Simulation summary

Q: What does DFT-r2SCAN give for Ba4CoFeN4 (space group No. 123)?
A: The volumetric mass density is 4.24 g/cm³, the energy above the convex hull of competing phases is 200 meV/atom, the atomisation energy per atom is 4.15 eV atom⁻¹ and the D(EF) is 0.15 per eV per atom.

Q: What does r²SCAN+U give for MgFe4O5 (space group No. 12)?
A: The volumetric mass density is 5.40 g/cm³ and the energy above the convex hull of competing phases is 25 meV/atom.

Task: estimate the r²SCAN+rVV10 result for KYSe2 (space group R-3m).
Answer: volumetric mass density 4.16 g/cm³, energy above the convex hull of competing phases -205 meV/atom and atomisation energy per atom 4.73 eV atom⁻¹

Task: estimate the r²SCAN+rVV10 result for CuCoAuSe3 (space group No. 160).
Answer: volumetric mass density 7.95 g/cm³, energy above the convex hull of competing phases 58 meV/atom, atomisation energy per atom 3.71 eV atom⁻¹ and D(EF) 0.36 per eV per atom

Q: What does r²SCAN+U give for CoHfO3 (space group No. 185)?
A: The volumetric mass density is 8.22 g/cm³ and the energy above the convex hull of competing phases is 24 meV/atom.

Task: estimate the vdW-DF3-opt2 result for NaSrMgBiTe (space group P4/nmm).
Answer: volumetric mass density 4.94 g/cm³ and energy above the convex hull of competing phases 19 meV/atom

Task: estimate the DFT-r2SCAN result for HfGaC (space group No. 129).
Answer: volumetric mass density 8.74 g/cm³, atomisation energy per atom 5.98 eV atom⁻¹ and D(EF) 0.316 per eV per atom

Task: estimate the DFT-r2SCAN result for WMo2N6 (space group No. 194).
Answer: volumetric mass density 8.96 g/cm³, energy above the convex hull of competing phases 58 meV/atom and atomisation energy per atom 5.72 eV atom⁻¹

Q: What does DFT-r2SCAN give for Sr3Tc4O12 (space group No. 166)?
A: The volumetric mass density is 5.91 g/cm³, the energy above the convex hull of competing phases is 32 meV/atom, the atomisation energy per atom is 5.62 eV atom⁻¹ and the D(EF) is 0.39 per eV per atom.

Q: What does DFT-r2SCAN give for Nb9PdAs7 (space group No. 174)?
A: The volumetric mass density is 8.45 g/cm³, the energy above the convex hull of competing phases is 36 meV/atom, the atomisation energy per atom is 5.51 eV atom⁻¹ and the D(EF) is 0.43 per eV per atom.

Q: What does DFT-PBEsol give for Li4Ga3AlGe4 (space group P-4m2)?
A: The volumetric mass density is 4.38 g/cm³, the energy above the convex hull of competing phases is 4 meV/atom and the D(EF) is 0.02 per eV per atom.

Task: estimate the DFT-r2SCAN result for SrFeAsO (space group No. 129).
Answer: volumetric mass density 4.83 g/cm³, energy above the convex hull of competing phases 288 meV/atom, atomisation energy per atom 4.30 eV atom⁻¹ and D(EF) 0.52 per eV per atom

Task: estimate the DFT-r2SCAN result for BaCu4N2 (space group R-3m).
Answer: volumetric mass density 6.13 g/cm³, energy above the convex hull of competing phases 160 meV/atom and atomisation energy per atom 4.02 eV atom⁻¹

Task: estimate the r²SCAN+U result for Fe21Ga7O40 (space group No. 1).
Answer: volumetric mass density 5.20 g/cm³ and energy above the convex hull of competing phases 35 meV/atom

Q: What does DFT-r2SCAN give for CaVO3 (space group P21)?
A: The volumetric mass density is 3.05 g/cm³ and the atomisation energy per atom is 6.04 eV atom⁻¹.
Measurements on CaVO3 (perovskite type, Pnma) find a density of 4.291 g/cm³ (X-ray cell volume).

Task: estimate the DFT-r2SCAN result for MgCoAlGeO6 (space group No. 148).
Answer: volumetric mass density 5.14 g/cm³ and energy above the convex hull of competing phases 76 meV/atom

Task: estimate the DFT-r2SCAN result for Cu2RuWO6 (space group No. 12).
Answer: volumetric mass density 6.43 g/cm³, energy above the convex hull of competing phases 83 meV/atom and atomisation energy per atom 5.26 eV atom⁻¹

Task: estimate the r²SCAN+D4 result for As2Te3 (diarsenic tritelluride) (space group No. 36).
Answer: volumetric mass density 4.98 g/cm³ and energy above the convex hull of competing phases 74 meV/atom
As measured, As2Te3 (monoclinic, C2/m) has a density of 6.25 g/cm³.

Task: estimate the DFT-r2SCAN result for AgBiF4 (space group No. 141).
Answer: volumetric mass density 7.18 g/cm³, energy above the convex hull of competing phases 17 meV/atom and atomisation energy per atom 3.56 eV atom⁻¹

Q: What does r²SCAN+rVV10 give for BiSc2F3 (space group No. 12)?
A: The volumetric mass density is 5.76 g/cm³, the energy above the convex hull of competing phases is 120 meV/atom and the atomisation energy per atom is 5.29 eV atom⁻¹.

Q: What does DFT-r2SCAN give for RuSi3 (space group No. 1)?
A: The volumetric mass density is 4.95 g/cm³, the energy above the convex hull of competing phases is 90 meV/atom and the atomisation energy per atom is 5.41 eV atom⁻¹.

Q: What does DFT-r2SCAN give for FeNi3Al4 (space group No. 229)?
A: The volumetric mass density is 5.97 g/cm³, the energy above the convex hull of competing phases is 0 meV/atom, the atomisation energy per atom is 4.71 eV atom⁻¹ and the D(EF) is 0.30 per eV per atom.

Q: What does r²SCAN+rVV10 give for BiScIrO6 (space group P312)?
A: The volumetric mass density is 7.81 g/cm³, the energy above the convex hull of competing phases is 42 meV/atom and the atomisation energy per atom is 5.28 eV atom⁻¹.

Q: What does r²SCAN+rVV10 give for CuIn3Te5 (space group No. 8)?
A: The volumetric mass density is 6.00 g/cm³, the energy above the convex hull of competing phases is 25 meV/atom and the atomisation energy per atom is 3.09 eV atom⁻¹.
Experiment gives CuIn3Te5 (sphalerite, F-43m) a density of 5.94 g/cm³ (directly measured, not X-ray).

Q: What does DFT-r2SCAN give for LaTh4N5 (space group I4/m)?
A: The volumetric mass density is 10.80 g/cm³, the energy above the convex hull of competing phases is 11 meV/atom, the atomisation energy per atom is 6.87 eV atom⁻¹ and the D(EF) is 0.41 per eV per atom.

Task: estimate the r²SCAN+rVV10 result for TiP3N6 (space group No. 58).
Answer: volumetric mass density 3.44 g/cm³, energy above the convex hull of competing phases 140 meV/atom and atomisation energy per atom 5.10 eV atom⁻¹

Task: estimate the r²SCAN+rVV10 result for Au2Se (space group P4/nmm) (no spin).
Answer: volumetric mass density 10.91 g/cm³, atomisation energy per atom 3.40 eV atom⁻¹ and D(EF) 0.004 per eV per atom

Q: What does DFT-r2SCAN give for FeIr3 (space group No. 221)?
A: The volumetric mass density is 19.05 g/cm³, the energy above the convex hull of competing phases is 31 meV/atom, the atomisation energy per atom is 6.59 eV atom⁻¹ and the D(EF) is 0.93 per eV per atom.
Experimentally, FeIr3 (Pm-3m) has a density of 19.3 g/cm³ (chengdeite, X-ray density).

Q: What does r²SCAN+rVV10 give for BaAgAs (space group No. 194)?
A: The volumetric mass density is 6.49 g/cm³, the energy above the convex hull of competing phases is -78 meV/atom and the atomisation energy per atom is 3.77 eV atom⁻¹.

Q: What does r²SCAN+rVV10 give for CF4 (perfluoromethane) (space group No. 121)?
A: The volumetric mass density is 2.43 g/cm³ and the atomisation energy per atom is 4.29 eV atom⁻¹.

Task: estimate the r²SCAN+rVV10 result for Cs4TlCl6 (space group No. 128).
Answer: volumetric mass density 4.05 g/cm³, energy above the convex hull of competing phases 70 meV/atom and atomisation energy per atom 3.17 eV atom⁻¹

Q: What does DFT-r2SCAN give for Sr2InAlO5 (space group Pbcm)?
A: The volumetric mass density is 5.16 g/cm³, the energy above the convex hull of competing phases is 12 meV/atom and the atomisation energy per atom is 5.47 eV atom⁻¹.